formula  system  method  remark  Fermi-level-referenced band shift from the defect at cation plane 7 [eV]  Fermi-level-referenced band shift from the defect at cation plane 8 [eV]
short-circuited W(110)/Hf0.5Zr0.5O2(001)/W(110) capacitor with a polar Pca2_1 film  8 cation planes, ordered alloy, bcc W strained to fit the film, single-domain abrupt model, P vs cubic fluorite, P↑ (bottom to top), one added H atom between cation planes 6 and 7 from the bottom, one per 79 Å², zero net charge, planes counted from the interface that P points away from  r2SCAN+rVV10  not checked against measurements  -0.26  -0.01
short-circuited Pt(111)/wurtzite Al0.67Sc0.33N(0001)/Pt(111) capacitor  8 cation planes thick, ordered alloy with zigzag chains of the rarer cation, fcc Pt strained to fit the film, abrupt single-domain model, polarized from bottom to top, with one added H atom in the layer of cation plane 3 from the bottom, one per 55 Å², neutral cell, planes counted from the interface that the polarization points away from  r2SCAN+rVV10  not checked against measurements  -0.18  -0.08
TiN/Al0.67Sc0.33N/TiN stack in short circuit ((0001)-oriented wurtzite film, Ti-terminated (111) electrodes)  8 cation planes thick, ordered alloy with zigzag chains of the rarer cation, rock-salt TiN strained to fit the film, abrupt single-domain model, polarized from bottom to top, with one added N atom in the layer of cation plane 5 from the bottom, one per 55 Å², neutral cell, planes counted from the interface that the polarization points away from  r2SCAN+rVV10  not checked against measurements; the electrode is strained by up to 5.6%  0.34  0.15